Computed values

Calculations on the reaction C2H5S* + H2O → EtSH + OH* at a full inhibitor layer of ethanethiol (bound by EtSH + OH* → C2H5S* + H2O; 3.3 per nm²) on a-HfO2 with an OH site density of 6.7 sites/nm² (surface cell area 1.19 nm², p = 10 Pa) with transition-state theory on rev-vdW-DF2//r2SCAN+rVV10 (remark: r2SCAN+rVV10 missed its lab check on layers' densities and losses; one patch of a glass that a learned potential made; the reference surface relaxed to a lower form; the saddle may be that of another motion) yield an Arrhenius parameter E_a for the rate constant from the adsorbed state at 250 °C of 0.55 eV, a common logarithm of the forward reaction rate coefficient (per second, from the adsorbed state) at 250 °C of 6.2, a base-10 logarithm of the reverse rate coefficient in s⁻¹ at 250 °C of 6.1 and a log10 of the reaction probability per impingement at T = 250 °C of -5.5. Calculations on the reaction PC8H19O3* → C8H18 + PHO3* at a full inhibitor layer of octylphosphonic acid (bound by OctPO3H2 → PC8H18O3* + ½ H2; 5.4 per nm²) on clean (110) facet of W (1.48 nm² supercell) with rev-vdW-DF2//r2SCAN+rVV10 (remark: r2SCAN+rVV10 missed its lab check on layers' densities and losses; other bonds change too; the products may lie far above their lowest places) yield an energy change of reaction, with the products still adsorbed of -0.50 eV. With transition-state theory on optB88-vdW//r2SCAN+rVV10, we obtain for bis(cyclopentadienyl)nickel adsorbed on a full inhibitor layer of butanethiol (bound by BuSH → C4H9S* + ½ H2; 5.6 per nm²) on clean (100) surface of TiN (1.78 nm² supercell) (remark: not checked against measurements; the reference layer relaxed to a lower form; with estimated vibrations) a common logarithm of k_des in s⁻¹ for the molecularly adsorbed species leaving intact at 150 °C of 11.6 and a common logarithm of k_des in s⁻¹ for the molecularly adsorbed species leaving intact at 250 °C of 12.6. Calculations on tricarbonyl(trimethylenemethane)ruthenium adsorbed on a full inhibitor layer of benzenethiol (bound by PhSH → C6H5S* + ½ H2; 1.9 per nm²), less one molecule per cell, on clean (0001) facet of Ru (1.57 nm² supercell) with transition-state theory on rev-vdW-DF2//r2SCAN+rVV10 (remark: not checked against measurements; with estimated vibrations) yield an E_a(molecular desorption, 250 °C) in the Arrhenius rate law of 3.16 eV, a common logarithm of k_des in s⁻¹ for the molecularly adsorbed species leaving intact at 150 °C of -19.5, a common logarithm of k_des in s⁻¹ for the molecularly adsorbed species leaving intact at 250 °C of -12.3 and a common logarithm of k_des in s⁻¹ for the molecularly adsorbed species leaving intact at 350 °C of -7.4.